DFT results

According to harmonic transition-state theory on optB88-vdW//rev-vdW-DF2, CH3CH2OH* + F* → CH3CH2O* + HF* over Ir(111) at an F precoverage of 11.6 per nm² (lateral cell area: 1.03 nm²) (remark: the same calculation in rev-vdW-DF2 missed its lab check on clean surfaces' barriers; only an estimate, as no saddle converged; may be too fast, as any rise to the separated fragments isn't counted) has a log10 of the forward rate constant in s⁻¹ at 200 °C, per site at unit coverages of 10.0, a log10 of the forward rate constant in s⁻¹ at 300 °C, per site at unit coverages of 10.6 and a log10 of the forward rate constant in s⁻¹ at 400 °C, per site at unit coverages of 11.0. According to one-shot HSE06 on r2SCAN+rVV10 orbitals and geometries, an unsupported (-111) nanosheet comprising 5 cationic layers of m-HfO2 (P21/c) (after adsorption of 3 NH3 per 44 Å² on each of the two surfaces) (remark: not checked against measurements; sensitive to the arrangement of H; the k-mesh can miss a band edge) has an ionization energy averaged over both surfaces of 5.14 eV, an electron affinity χ (two-surface average) of 0.75 eV and a calculated band gap (counting any surface states) of 4.39 eV. According to rev-vdW-DF2//r2SCAN+rVV10, the reaction C2H5O* → C2H5* + O* at a full inhibitor layer of ethanol (bound by EtOH → C2H5O* + ½ H2; 4.7 per nm²) on Cu(111) (clean surface) (slab cell with a surface area of 1.48 nm²) (remark: r2SCAN+rVV10 missed its lab check on layers' densities and losses; the products may lie far above their lowest places) has a reaction energy before product desorption of 1.03 eV. At the r2SCAN+rVV10 level, the reaction O-H* + HfCpCl3 → O-Hf(C5H5)Cl2* + HCl (HfCpCl3 = trichloro(cyclopentadienyl)hafnium) on amorphous Ta2O5 with 4.7 OH/nm² (slab cell with a surface area of 1.27 nm²) (remark: one patch of a glass that a learned potential made; other bonds change too; the slab has a lower form) shows a transition-state Bader charge of the reacting O atom of -1.26 e, a transition-state Bader charge of the reacting H atom of 0.49 e, a transition-state Bader charge of the reacting Hf atom of 2.41 e and a transition-state Bader charge of the reacting Cl atom of -0.59 e.